Computed values

According to MACE-MPA-0 (machine-learned potential), Ge1 S4 Sc2 (I-4m2) has an energy of formation of -1.33 eV per atom.
According to DFT-LDA, Sr2MnO4 (I4/mmm) (remark: doubtful) has a mean electron mass of 0.40 electron masses.
At the BLYP level, fluorite-type nickel disilicide (+1% biaxial strain in the (001) plane) shows a density of states within about 0.2 eV of the Fermi level of 0.322 states/eV per atom, a mean Fermi velocity of 7.311 10⁵ m/s, an energy relative to the unstrained cell of 0.648 meV/atom and a mean in-plane stress, positive in tension of 1.032 GPa.
At the DFT (PBE) level, Hf1 N5 Ti3 V1 (R3m) shows a volume of 9.9 Å³ per atom.
According to DFT (PBE), Ca3 F8 Pb1 (Pm-3m) has an elastic constant C44 of 24.91 GPa, a Poisson's ratio (Hill average) of 0.313, a longitudinal speed of sound in a polycrystal of 5.153 km/s, a transverse speed of sound in a polycrystal of 2.687 km/s and an elastic Debye temperature of 363.0 K.
At the DFT (r2SCAN) level, Na2GeO3 (Cmc21) (-3% biaxial strain in the (001) plane) shows a mean electron mass of 0.44 electron masses.
At the MACE-MPA-0 (machine-learned potential) level, C3 N5 Ta8 (Pmm2) (Pmm2 order with 42% unlike pairs) shows an energy relative to the Pmmm order with 58% unlike pairs of 1.045 meV/atom.
According to DFT-LDA, ferrous selenide (Pnma) has a calculated band gap of 0.00 eV.
At the revPBE level, a freestanding sheet of tin(IV) selenide shows an ionization potential of 6.02 eV.
According to rVV10, Ge2Al2Te5 (P-3m1) (on the lattice of Ge2Ga2Te5) (remark: doubtful) has a density of states within about 0.2 eV of the Fermi level of 0.119 states/eV per atom.
At the PET-MAD-S 1.6 (machine-learned potential) level, HfSi4C5 (R3m) shows a volume of 11.4 Å³ per atom.
At the DFT (r2SCAN) level, Se4 Ti1 Zr1 (R-3m) (at 10 GPa) shows a density of states within about 0.4 eV of the Fermi level of 0.442 states/eV per atom.
At the DFT (PBEsol) level, Hf1 Mo1 N4 Sr2 (C2/m) shows a volume of 13.1 Å³ per atom.
According to r²SCAN+SOC, thorium hexaboride (Pm-3m) (+1.6% biaxial strain in the (001) plane, other dimensions held) has a density of states within about 0.2 eV of the Fermi level of 0.217 states/eV per atom, an energy relative to the unstrained cell of 8.637 meV/atom and a mean in-plane stress, positive in tension of 8.421 GPa.
According to PET-OMat-S (machine-learned potential), D023 hafnium trialuminide (I4/mmm) has a shear modulus (Hill average) of 69.56 GPa, a Young's modulus (Hill average) of 170.6 GPa, an elastic constant C11 of 187.1 GPa, an elastic constant C12 of 69.79 GPa, an elastic constant C13 of 61.85 GPa and an elastic constant C33 of 175.2 GPa.
According to DFT (PBE), Li1 Na1 S2 (P-3m1) (remark: doubtful: it includes the strain energy of another functional's geometry) has an energy relative to the P63/mmc order of 36.75 meV/atom.
At the DFT (PBEsol) level, Ga2NP (Cm) (+0.5% uniaxial strain along [001]) shows a volume of 15.4 Å³ per atom.
According to DFT (PBE), N2 Nb1 Zr1 (P4/mmm) (remark: doubtful) has a mean Fermi velocity of 8.182 10⁵ m/s.
At the DFT (PBE) level, tetragonal germanium oxide (+1.5% uniaxial strain along [110]) shows a lowest optical phonon at the zone centre (negative if imaginary) of 154.4 cm⁻¹.
According to DFT (PBEsol), Ge5 Si6 Sn1 (P3m1) (-1% uniaxial strain along [0001]) has a mean transverse strain of 0.198 %.
At the DFT (r2SCAN) level, Li3Fe3NiO8 (R-3m) shows a net moment of 1.00 μB per atom.
At the GW (G0W0@PBE) level, cubic tripotassium bismuthide shows a calculated band gap of 0.77 eV.
At the PET-OMAD-S (machine-learned potential) level, O6 Re1 W1 (P4/mbm) shows a shear modulus (Hill average) of 122.4 GPa, a Young's modulus (Hill average) of 295.3 GPa, an elastic constant C11 of 274.4 GPa, an elastic constant C12 of 132.2 GPa, an elastic constant C13 of 25.15 GPa and an elastic constant C33 of 634.7 GPa.
According to DFT (PBE), Pb2STe (P3m1) has a lowest optical phonon at the zone centre (negative if imaginary) of 32.26 cm⁻¹.
According to DFT (PBEsol), Cd5 Se1 Te4 (I-4) (+3% uniaxial strain along [110]) has a volume of 32.8 Å³ per atom.
According to MACE-MPA-0 (machine-learned potential), Al3 As6 Bi1 Ga4 (I-4m2) has a shear modulus (Hill average) of 27.13 GPa, a Young's modulus (Hill average) of 71.09 GPa, an elastic constant C11 of 104.0 GPa, an elastic constant C12 of 26.86 GPa, an elastic constant C13 of 52.04 GPa and an elastic constant C33 of 93.55 GPa.
At the PBE+D3(BJ) level, Ga8 S2 Se3 Te3 (Cm) (+1.5% uniaxial strain along [010]) shows a volume of 26.3 Å³ per atom.
At the DFT (r2SCAN) level, Mo1 N3 Ta1 W1 (Amm2) shows a density of states within about 0.2 eV of the Fermi level of 0.447 states/eV per atom.
According to DFT (PBE), Ag1 O3 Sc1 (P63cm) (at 4 GPa) has a change in volume of -2.548 %.
At the PBE+D3(BJ) level, As4SSe3I4 (Pm) shows a density of 5.387 g/cm³, a mean distance to the nearest neighbour of 2.600 Å, a lattice constant a of 8.450 Å, a lattice constant b of 3.888 Å, a lattice constant c of 10.10 Å and a β of the conventional cell of 90.28 °.
At the DFT (PBEsol) level, cubic barium titanium oxide shows a bulk modulus of 179 GPa. In the lab, it shows a bulk modulus of 200 GPa (cubic perovskite).
At the CHGNet 0.3.0+D3(BJ) (machine-learned potential) level, Mo1 S2 Se2 W1 (P-6m2) (+1% uniaxial strain along [1-100]) shows a volume of 18.7 Å³ per atom.